r2SCAN run on Au2AgF8 (P2_1/c, #14) finished: elastic stiffness constant C44 = 12.3 GPa, elastic stiffness constant C55 = 8.8 GPa, elastic stiffness constant C66 = 11.8 GPa, elastic stiffness constant C15 = -0.8 GPa, elastic stiffness constant C25 = 7.4 GPa, elastic stiffness constant C35 = 4.1 GPa
r2SCAN run on Pt5MnSb (P4/mmm, #123) finished: bulk modulus K = 196 GPa
r2SCAN run on Y2Cu(SO4)2(TeO3)2 (P-1) finished: electron occupation of the 4d subshell per yttrium atom = 1.1, barycentre of the filled part of the Y 4d band referenced to the valence band edge Ev = -4.33 eV, electron occupation of the 3d subshell per copper atom = 9.2, barycentre of the filled part of the Cu 3d band referenced to the valence band edge Ev = -1.90 eV, electron occupation of the 5s subshell per tellurium atom = 1.4, barycentre of the filled part of the Te 5s band referenced to the valence band edge Ev = -8.60 eV
r²SCAN+rVV10 run on C4H2N5O6Rb (Pc, #7) finished: Vzz(Rb) = 2.39 ×10²¹ V/m², EFG asymmetry (Rb) = 0.43, Rb quadrupolar coupling constant CQ (absolute value) = 7.71 MHz, highest Rb NQR frequency = 3.97 MHz
r2SCAN run on Ca4Ag2ZnGa (R-3m) finished: optical dielectric constant (real part, 633 nm) = -5.0, ε2 at 633 nm = 3.9
r²SCAN+rVV10 run on Ba4O3 (R-3m, #166) finished: computed energy gap = 0.0 eV
r²SCAN+rVV10 run on C6H10O6 (C2, #5) finished: m*h,b = 1.5 mₑ, hole effective mass at 4° from the a axis = 31 mₑ
r2SCAN run on Nb4Pt5Ge5 (I-4) finished: electron occupation of the 4d subshell per niobium atom = 4.1, barycentre of the filled part of the Nb 4d band referenced to the valence band edge Ev = -2.54 eV, electron occupation of the 5d subshell per platinum atom = 8.7, barycentre of the filled part of the Pt 5d band referenced to the valence band edge Ev = -4.16 eV, electron occupation of the 4s subshell per germanium atom = 1.5, barycentre of the filled part of the Ge 4s band referenced to the valence band edge Ev = -8.45 eV